With hybrid DFT (HSE06), we obtain for oxygen-site sulfur (SO) in ZrCaTeO₆ (#149) (1 in every 18 substituted) a lattice constant a of 5.410 Å, a lattice constant c of 5.118 Å, a mean distance from the doped site to its 2 nearest neighbours of 2.448 Å and a change in volume per atom of 4.294 %.

Calculations on oxygen-site hydrogen (HO) in paratellurite (tellurium dioxide) (1 in every 16 substituted) with DFT (PBEsol) yield a substitution energy of 3.30 eV.

With DFT (PBEsol), we obtain for RhZnF₆ (#148) a density of states within about 0.4 eV of the Fermi level of 0.622 states/eV per atom, a spin polarisation near the Fermi level of -56.74 % and a largest spin moment on one atom of 0.571 μB.

Calculations on a sheet of FeMnS₂ (#115) (N = 4 layers) with HSE06+D3(BJ) yield a density of states within about 0.2 eV of the Fermi level of 0.331 states/eV per atom, a spin polarisation near the Fermi level of 98.39 % and a largest spin moment on one atom of 3.924 μB.